Simulation summary

| Crystal | Space group | System | Theory | Average outward relaxation of the first-neighbor shell around the defect [Å] | Largest displacement magnitude among host-lattice atoms [Å] |
|---|---|---|---|---|---|
| ordered Hg0.5Zn0.5Se | P-4m2, no. 115 | Vac_Se^0, cell size N_atoms = 32 | HSE06 | -0.110 | 0.804 |
| ordered W0.5Mo0.5RhCo2 | Amm2, no. 38 | Rh_W^0, cell size N_atoms = 32 | r2SCAN | 0.001 | 0.022 |